{"compound": "Co2MoTi3 (1 0 1)", "space_group": "P4/mmm, no. 123", "system": "film thickness 5.7 Å", "method": "EAM (force field)", "γ_surf [J/m²]": 1.91}